Simulation summary

diffusion of nickel in bulk copper / DFT-r2SCAN (remark: this method missed its lab check) / activation energy including any defect formation 2.28 eV
transgranular (lattice) diffusion of H in fcc Ir / DFT-r2SCAN (remark: this method missed its lab check) / activation energy including any defect formation 0.30 eV
Ir diffusion in bulk hcp Ru / DFT-r2SCAN (remark: this method missed its lab check) / activation energy including any defect formation 5.39 eV
Sn interface diffusion at the Cu(111) ∥ TaN(0001) CSL interface (WC-type TaN, N termination), 4:3 supercell match, relative rotation 30°, with the strain (-0.6% and -0.6%) applied to TaN / RPBE (remark: the same calculation in r2SCAN missed its lab check; an idealized interface) / activation energy including any defect formation (along [-101]) 0.79 eV / activation energy including any defect formation (along [1-21]) 0.79 eV / activation energy in the easiest direction minus the bulk's -0.67 eV / activation energy in the easiest direction minus the bulk's, plus the segregation energy -0.76 eV
F diffusion along the Σ7 (321)[-111] symmetric tilt grain boundary in bcc Mo / DFT-r2SCAN (remark: this method missed its lab check) / activation energy including any defect formation (along [-111]) 0.46 eV / activation energy including any defect formation (along [1-45]) 2.57 eV / activation energy in the easiest direction minus the bulk's -0.11 eV / activation energy in the easiest direction minus the bulk's, plus the segregation energy -2.80 eV
W interface diffusion at the Mo(110) ∥ TaN(0001) CSL interface (WC-type TaN, Ta termination), 15:14 supercell match, relative rotation 0.4°, with the strain (1.4% and -0.7%) applied to TaN / RPBE (remark: the same calculation in r2SCAN missed its lab check; an idealized interface) / activation energy including any defect formation (along [-111]) 4.30 eV / activation energy including any defect formation (along [1-12]) 4.00 eV / activation energy in the easiest direction minus the bulk's -0.21 eV / activation energy in the easiest direction minus the bulk's, plus the segregation energy -0.23 eV
H diffusion along the coincidence interface of Mo(110) with Ru(0001), matched at 15:16 surface cells, rotated by 24.7°, Ru strained by 3% and 0.9% / DFT-r2SCAN (remark: this method missed its lab check; an idealized interface) / activation energy including any defect formation (along [-111]) 0.48 eV / activation energy including any defect formation (along [1-12]) 0.48 eV / activation energy in the easiest direction minus the bulk's 0.31 eV / activation energy in the easiest direction minus the bulk's, plus the segregation energy -0.19 eV
Ru interface diffusion at the Cu(111) ∥ β-Si$_{3}$N$_{4}$(0001) CSL interface, 9:1 supercell match, relative rotation 0°, with the strain (-0.3% and -0.3%) applied to Si$_{3}$N$_{4}$ / DFT-r2SCAN (remark: this method missed its lab check; an idealized interface) / activation energy including any defect formation (along [-101]) 2.37 eV / activation energy including any defect formation (along [1-21]) 2.37 eV
H migration along the Σ5 (310)[001] symmetric tilt grain boundary in fcc Au / DFT-r2SCAN (remark: this method missed its lab check) / activation energy including any defect formation (along [001]) 0.13 eV / activation energy including any defect formation (along [1-30]) 0.25 eV / activation energy in the easiest direction minus the bulk's -0.04 eV / activation energy in the easiest direction minus the bulk's, plus the segregation energy -0.42 eV
Si diffusion along the Σ5 (210)[001] symmetric tilt grain boundary in bcc W / RPBE (remark: the same calculation in r2SCAN missed its lab check) / activation energy including any defect formation (along [1-20]) 4.27 eV
diffusive transport of germanium along the Rh(111)/TiN(111) coincidence interface (TiN terminated by Ti), 16:13 supercell match, relative rotation 13.9°, with the strain (-0.4% and -0.4%) applied to TiN / DFT-PBEsol (remark: the same calculation in r2SCAN missed its lab check; an idealized interface; metastable, as the host can rebuild around the defect) / activation energy including any defect formation (along [-101]) 3.08 eV / activation energy including any defect formation (along [1-21]) 3.08 eV / activation energy in the easiest direction minus the bulk's -0.37 eV / activation energy in the easiest direction minus the bulk's, plus the segregation energy -0.48 eV
Mg diffusion along the coincidence interface of Cu(111) with Ru(0001), matched at 13:12 surface cells, rotated by 16.1°, Ru strained by -2.7% and -2.7% / RPBE (remark: the same calculation in r2SCAN missed its lab check; an idealized interface) / activation energy including any defect formation (along [-101]) 1.35 eV / activation energy including any defect formation (along [1-21]) 1.35 eV / activation energy in the easiest direction minus the bulk's -0.20 eV / activation energy in the easiest direction minus the bulk's, plus the segregation energy -0.43 eV
diffusion of O in the plane of the coincidence interface of Cu(111) with Si-terminated 3C-SiC(111), 13:9 supercell match, relative rotation 13.9°, with the strain (-1.4% and -1.4%) applied to SiC / DFT-PBEsol (remark: the same calculation in r2SCAN missed its lab check; an idealized interface) / activation energy including any defect formation (along [-101]) 1.63 eV / activation energy including any defect formation (along [1-21]) 1.63 eV / activation energy in the easiest direction minus the bulk's 1.06 eV / activation energy in the easiest direction minus the bulk's, plus the segregation energy -1.37 eV
Mg diffusion along the coincidence interface of Cu(111) with two sheets of graphene, graphene strained by -1.5% and -1.5% to fit a 12:13 surface-cell match at 16.1° rotation / rev-vdW-DF2 (remark: the same calculation in r2SCAN missed its lab check; an idealized interface) / activation energy including any defect formation (along [-101]) 0.96 eV / activation energy including any defect formation (along [1-21]) 0.96 eV / activation energy in the easiest direction minus the bulk's -0.72 eV / activation energy in the easiest direction minus the bulk's, plus the segregation energy -1.19 eV
Co diffusion along the coincidence interface of Cu(111) with O-terminated α-quartz SiO2(0001), matched at 4:1 surface cells, rotated by 0°, SiO2 strained by 2.8% and 2.8% / DFT-r2SCAN (remark: this method missed its lab check; an idealized interface) / activation energy including any defect formation (along [1-21]) 1.29 eV
diffusive transport of phosphorus along the Cu(111)/TiN(111) coincidence interface (TiN terminated by N), 4:3 supercell match, relative rotation 30°, with the strain (-2.4% and -2.4%) applied to TiN / DFT-PBEsol (remark: the same calculation in r2SCAN missed its lab check; an idealized interface) / activation energy including any defect formation (along [-101]) 2.09 eV / activation energy including any defect formation (along [1-21]) 2.09 eV / activation energy in the easiest direction minus the bulk's 0.45 eV / activation energy in the easiest direction minus the bulk's, plus the segregation energy 0.10 eV
W diffusion along the coincidence interface of Ru(0001) with Si-terminated 3C-SiC(111), 4:3 supercell match, relative rotation 30°, with the strain (1.4% and 1.4%) applied to SiC / DFT-PBEsol (remark: the same calculation in r2SCAN missed its lab check; an idealized interface) / activation energy including any defect formation (along [2-1-10]) 4.59 eV / activation energy including any defect formation (along [01-10]) 4.59 eV / activation energy in the easiest direction minus the bulk's -0.97 eV / activation energy in the easiest direction minus the bulk's, plus the segregation energy -1.35 eV
Ru diffusion along the fcc Rh Σ3[1$\bar{1}$0](111) STGB / DFT-PBEsol (remark: the same calculation in r2SCAN missed its lab check) / activation energy including any defect formation (along [1-10]) 3.92 eV / activation energy including any defect formation (along [11-2]) 3.92 eV
H diffusion along the coincidence interface of Mo(110) with two sheets of graphene, matched at 16:22 surface cells, rotated by 6.2°, graphene strained by -0.1% and -2.6% / rev-vdW-DF2 (remark: the same calculation in r2SCAN missed its lab check; an idealized interface) / activation energy including any defect formation (along [-111]) 0.80 eV / activation energy including any defect formation (along [1-12]) 0.80 eV / activation energy in the easiest direction minus the bulk's 0.64 eV / activation energy in the easiest direction minus the bulk's, plus the segregation energy -0.35 eV
Sc diffusion along the coincidence interface of Rh(111) with Al-terminated α-Al2O3(0001), matched at 3:1 surface cells, rotated by 30°, Al2O3 strained by -2.2% and -2.2% / RPBE (remark: the same calculation in r2SCAN missed its lab check; an idealized interface; the cell's two interfaces act on each other across the thin layer) / activation energy including any defect formation (along [-101]) 2.28 eV / activation energy including any defect formation (along [1-21]) 2.28 eV / activation energy in the easiest direction minus the bulk's -0.96 eV / activation energy in the easiest direction minus the bulk's, plus the segregation energy -2.32 eV
Pd interface diffusion at the Ru(0001) ∥ TiN(111) CSL interface (Ti termination), 16:13 supercell match, relative rotation 13.9°, with the strain (0.3% and 0.3%) applied to TiN / DFT-PBEsol (remark: the same calculation in r2SCAN missed its lab check; an idealized interface) / activation energy including any defect formation (along [2-1-10]) 4.17 eV / activation energy including any defect formation (along [01-10]) 4.17 eV / activation energy in the easiest direction minus the bulk's -1.12 eV / activation energy in the easiest direction minus the bulk's, plus the segregation energy -1.73 eV
Si self-diffusion along the Σ5 (310)[001] symmetric tilt grain boundary in diamond-cubic Si, defect charge 0 / DFT-PBEsol (remark: not checked against measurements) / activation energy including any defect formation (along [001]) 2.86 eV / activation energy including any defect formation (along [1-30]) 2.56 eV